Computed values

diamond cubic silicon, Ag interstitial (Agᵢ), charge +1 / r2SCAN / d(Ag–Si) for the 4 closest Si atoms: 2.49 Å / Ag–Si stretching force constant for the 4 nearest Si neighbors: 4.6 eV/Å² / 5th to 10th shortest Ag–Si interatomic distance: 2.78 Å / bond-stretching force constant k between Ag and its 5th through 10th closest Si atoms: 1.7 eV/Å²